[PET-OMat-S (machine-learned potential)] Nb₅W₄ (space group #164): heat of formation = -0.02 eV per atom
[MACE-MPA-0 (machine-learned potential)] VNi6Ge6 (space group P6/mmm): heat of formation = -0.24 eV per atom
[DFT (r2SCAN)] Mg2SnS4 (space group I-42m): heat of formation = -1.12 eV per atom
[RPA@r2SCAN] Sc₂InO (space group #166): heat of formation = -1.75 eV per atom
[DFT (LDA)] MgGa₂SiAs₄ (space group #40) (remark: doubtful: it includes the strain energy of another functional's geometry): heat of formation = -0.25 eV per atom
[hybrid DFT (HSE06)] Pd₃Zn₈ (space group #12): heat of formation = -0.47 eV per atom
[WC] Ag₇AuIn₂Sb (space group #8) (remark: doubtful: it includes the strain energy of another functional's geometry): heat of formation = -0.02 eV per atom
[rVV10] carbon diselenide (space group #164): heat of formation = 1.39 eV per atom